* SiHMe3 adsorbed on Si(111), with one CH3 on each top Si atom, not dissociated, surface concentration 0.87E14 cm-2: RPBE-D3//r²SCAN+rVV10 (remark: not checked against measurements) E_ads (negative for stable adsorption) -0.28 eV